Computed values

| compound | system | method | remark | shortest Na–Si distance among the neighbors of Na and of its initial site [Å] | interatomic distance from Na to each of its 2 nearest C among the neighbours of Na and of its original site [Å] | interatomic distance from Na to each of its 2nd to 3rd nearest Si among the neighbours of Na and of its original site [Å] | Na–C distance (3rd to 4th nearest C among the neighbors of Na and of its initial site) [Å] | interatomic distance between Na and the 4th nearest of the silicon atoms neighboring it or its starting position [Å] |
|---|---|---|---|---|---|---|---|---|
| 4H-SiC | C-site Na (NaC), 4H polytype, off-site Na_C(h) resembling Na_i next to V_C, charge state +2, 1 unpaired electron | HSE06 | from a small supercell, whose images affect the defect strongly | 2.28 | 2.39 | 2.39 | 2.42 | 3.01 |